- LaPt₂ZnSi₂ in P-3m1, #164: AM05 (remark: doubtful: it includes the strain energy of another functional's geometry) formation energy -0.86 eV atom⁻¹
- Sr₃Y₄O₉ in R3, #146: BLYP (remark: doubtful: it includes the strain energy of another functional's geometry) formation energy -3.49 eV atom⁻¹
- SrNi₃ in R-3m, #166: HSE06 hybrid DFT (remark: doubtful: the cells may be in different spin or electronic states, so their differences needn't come from the stated change) formation energy 0.09 eV atom⁻¹
- half-Heusler sodium zinc antimonide: DFT-LDA formation energy -0.27 eV atom⁻¹
- Be4IrGa in F-43m: r2SCAN meta-GGA formation energy -0.45 eV atom⁻¹
- BaLaPt₄ in F-43m, #216: r²SCAN+SOC formation energy -0.94 eV atom⁻¹
- In₂SeI₄ in I4/mmm, #139: PET-OMat-S (machine-learned potential) formation energy -0.37 eV atom⁻¹
- Zn₂InN in P6₃/mmc, #194: r²SCAN+D3(BJ) formation energy 0.17 eV atom⁻¹
- ZrW₂Mo₂C₅ in P3m1, #156: MACE-MPA-0 (machine-learned potential) formation energy -0.10 eV atom⁻¹
- Hf₂MoSiC₄ in P3m1, #156: DFT (PBEsol) formation energy 0.06 eV atom⁻¹
- InSbF₆ in C2/m, #12: DFT-LDA (remark: doubtful: it includes the strain energy of another functional's geometry) formation energy -2.51 eV atom⁻¹
- ScHfN2 in R-3m: LAK (remark: doubtful: it includes the strain energy of another functional's geometry) formation energy -2.03 eV atom⁻¹